Within DFT-r2SCAN, Eu2NiCuAs2 in P-6m2 is found to have a density of states within about 0.2 eV of the Fermi energy of 1.984 states/eV per atom, a spin polarization around the Fermi energy of 91.02 % and a maximum local spin moment of 6.789 μB.
Within BEEF-vdW, cubic IrIn2 in Fm-3m is found to have a density of states within about 0.2 eV of the Fermi energy of 0.511 states/eV per atom, a mean Fermi velocity ⟨vF⟩ of 7.985 10⁵ m/s, a Voigt–Reuss–Hill shear modulus of 30.52 GPa, a polycrystalline Young's modulus (Hill) of 82.85 GPa, a c11 of 135.4 GPa and a c12 of 77.18 GPa.
A sheet of WMo2ReS8 (uniaxial strain of +2% parallel to the shortest primitive vector, no Poisson relaxation) was studied in DFT-r2SCAN, where its density of states within about 0.2 eV of the Fermi energy equals 0.216 states/eV per atom, its strain energy equals 4.237 meV per atom and its uniaxial membrane stress (negative in compression) equals 2.461 N/m.
tetragonal Sc4Sb2PSe in P4/mmm was studied in DFT-PBEsol, where its density of states within about 0.2 eV of the Fermi energy equals 0.276 states/eV per atom, its Voigt–Reuss–Hill shear modulus equals 48.69 GPa, its polycrystalline Young's modulus (Hill) equals 122.1 GPa, its c11 equals 193.5 GPa, its c12 equals 26.44 GPa and its c13 equals 27.76 GPa.